First-principles data

compound & space group & case & functional & remark & result \\
\hline
In2Al4As3Sb3 & Cm & - & DFT-PBEsol & - & Voigt–Reuss–Hill shear modulus 29.50 GPa; Young's modulus E in the Hill approximation 75.42 GPa; isotropic Poisson ratio (VRH) 0.278; Vickers hardness (empirical model) 4.455 GPa \\
LaFeIrSi2 (100) & I-4m2 & 10.2 Å thick & DFT-r2SCAN & doubtful & net spin moment 0.30 μ_B/atom \\
Pb4SSeTe2 & Pmmm & - & DFT-PBEsol & - & calculated VBM–CBM gap 0.00 eV \\
Ta2C (11-20) & P-31m & 10.7 Å thick & DFT-r2SCAN & - & E_surf 3.83 J/m2 \\
HfZrSn2S8 (100) & I-4m2 & 4.2 Å thick & PET-MAD-S 1.6 (machine-learned potential) & - & E_surf 0.33 J/m2 \\
RbSbS2 & P-1 & V_Rb^× defect (site 1 of 2), simulation box of 32 atoms & DFT-PBEsol & - & total spin moment per cell 0.995 μB; highest spin moment of any atom 0.132 μB \\
Ti5Al2CN2 & R-3m & - & optPBE-vdW & - & mean density of states in a window of roughly ±0.4 eV centred on EF 0.456 states/eV per atom \\
Sr2Bi2O2Se3 (010) & C2/m & 6.1 Å thick & rev-vdW-DF2 & doubtful: it includes the strain energy of another functional's geometry & E_surf 0.92 J/m2 \\
GeBiSbTe4 & C2/m & freestanding sheet, 2-layer & HSE06@PBE & - & EA 4.02 eV \\
Ir2CoPtGe4Si4 & P2/m & - & DFT-r2SCAN & - & E_form -0.30 eV/atom \\
MgCo2BiO6 & R3 & Co_Mg^× defect, relative to the pure elements, supercell of 40 atoms & r2SCAN+rVV10 & doubtful: the run may have ended in a false, metastable or unconverged electronic or spin state & formation energy 4.43 eV \\
Cd7ZnS7Te & R3m & S_i^× defect, relative to the pure elements, supercell of 48 atoms & PBEsol+D3 & doubtful: it includes the strain energy of another functional's geometry & formation energy 0.12 eV \\